Computed values

At the r²SCAN+rVV10 level, HfCl4 adsorbed on a full inhibitor layer of (dimethylamino)dimethyl(octyl)silane (bound by SiMe2(nOct)(NMe2) → SiC11H26N* + CH3*; 1.3 per nm²), less one molecule per cell, on clean W(110) surface (surface cell area 1.48 nm²) shows a shortest Cl–W distance between the molecule and the surface (Cl in the molecule, W in the surface) of 2.55 Å, a shortest Hf–W distance between the molecule and the surface (Hf in the molecule, W in the surface) of 2.94 Å, a Δz of the precursor's Hf from the undisturbed layer's top heavy atom, positive above it of -1.3 Å and a net Bader charge of the adsorbed molecule of -0.79 e.

According to r²SCAN+rVV10, MoCl5 adsorbed on a full inhibitor layer of aniline (bound by aniline → C6H6N* + ½ H2; 3.4 per nm²), less one molecule per cell, on bare WC(0001), ending in W (surface cell area 0.88 nm²) has a shortest Cl–W distance between the molecule and the surface (Cl in the molecule, W in the surface) of 2.50 Å, a Δz of the precursor's Mo from the undisturbed layer's top heavy atom, positive above it of 0.5 Å and a net Bader charge of the adsorbed molecule of -1.49 e.